Calculated properties

Crystal; System; Method; Remark; Electron affinity [eV]
MoSSe; sheet, +2.4% biaxial strain in its plane; PBEsol; -; 4.28
ZrHfSe2Te2; ultrathin sheet, +3% biaxial strain in its plane; MS2; doubtful; 4.94
germanium diselenide; ultrathin sheet, on the lattice of GeS2; PBEsol; -; 3.87
GeSSe; ultrathin sheet; LDA; doubtful; 5.99
CdSeMoO6; ultrathin sheet, +3% biaxial strain in its plane; LDA; -; 5.59
GaInS2; ultrathin sheet, on the lattice of InGaSe2; LDA; doubtful; 5.14
PbSnSSe; ultrathin sheet; HSE06; doubtful; 2.56
SnSb2Te4; sheet, +2.4% biaxial strain in its plane; PBEsol; -; 4.74
BiSbTe3; sheet; PBEsol; -; 4.55
vanadyl molybdate; ultrathin sheet, +1% uniaxial strain in its plane, at right angles to a shortest lattice vector; r2SCAN; -; 5.48
SnPbO2; ultrathin sheet, +3.2% biaxial strain in its plane; WC; -; 2.05
SnZrS4; ultrathin sheet, +2.4% uniaxial strain in its plane, at right angles to a shortest lattice vector; r2SCAN; -; 6.31
ZrSSe; ultrathin sheet, +2% biaxial strain in its plane; HSE06; doubtful; 4.88
GeSb2Se2Te2; ultrathin sheet; HSE06@PBE; doubtful: the step to a band edge, which was taken from another method's bands, may not hold here; 4.71
MoWS4; ultrathin sheet, +1.5% uniaxial strain in its plane, at right angles to a shortest lattice vector, other dimensions held; PBE; -; 4.25
tungsten disulfide; ultrathin sheet; HSE06; -; 3.79